hydroxylated (101) face of α-cristobalite SiO2 with 4.9 OH nm⁻² present as single silanols, band of the bend of OH bonded to Si (one mode per cell) at the reacting site before the step Mg-O-H* + Hf(NMe2)4 → Mg-O-Hf(NMe2)3* + HNMe2 (earlier: MgCp2 binds at O-H and loses Cp as CpH, then H2O replaces the grafted group's Cp with OH, releasing CpH), in-plane cell area of 1.6 nm² by rev-vdW-DF2 (remark: such values missed their lab check in r2SCAN+rVV10; other bonds also changed, which the equation doesn't show) → harmonic vibrational wavenumber ν̃ 1041 1/cm